DFT results

silicon-I, carbon at a substitutional site next to a vacancy, charge -1, spin 1/2, about Cs symmetry, nucleus: Si with 4 Si at 2.35 to 2.36 Å, 5.88 Å from the atom with the most spin by DFT-HSE06 (remark: the isotropic part lacks core polarization) -> principal ²⁹Si hyperfine value (smallest in size) -10.9 MHz, principal ²⁹Si hyperfine value (middle in size) -11.3 MHz, principal ²⁹Si hyperfine value (largest in size) -16.8 MHz
alpha-quartz silicon dioxide, arsenic incorporated on the silicon sublattice next to phosphorus incorporated on the silicon sublattice, charge -1, spin 1/2, about C1 symmetry, nucleus: Si with 4 O at 1.59 to 1.63 Å, 3.11 Å from the atom with the most spin by DFT-HSE06 (remark: this charge is never the stable one; the isotropic part lacks core polarization) -> principal ²⁹Si hyperfine value (smallest in size) -13.3 MHz, principal ²⁹Si hyperfine value (middle in size) -13.5 MHz, principal ²⁹Si hyperfine value (largest in size) -17.3 MHz
4H-silicon carbide, fluorine incorporated on the carbon sublattice next to a silicon vacancy, 4H polytype, charge 0, spin 1/2, on the hexagonal site of C and the quasi-cubic site of Si, about C1 symmetry, nucleus: Si with 4 C at 1.83 to 1.90 Å, 1.83 Å from the atom with the most spin, the highest in isotropic coupling's size of 3 such by DFT-HSE06 (remark: the isotropic part lacks core polarization) -> principal ²⁹Si hyperfine value (smallest in size) 30.9 MHz, principal ²⁹Si hyperfine value (middle in size) 32.4 MHz, principal ²⁹Si hyperfine value (largest in size) 34.5 MHz
beta-silicon nitride (P6_3/m, no. 176), iron interstitial defect, charge 0, spin 1, about S6 symmetry, nucleus: Si with 4 N at 1.73 to 1.75 Å, 2.77 Å from the atom with the most spin, mean of 6 alike by DFT-HSE06 (remark: the isotropic part lacks core polarization) -> principal ²⁹Si hyperfine value (smallest in size) 0.63 MHz, principal ²⁹Si hyperfine value (middle in size) 1.92 MHz, principal ²⁹Si hyperfine value (largest in size) 2.17 MHz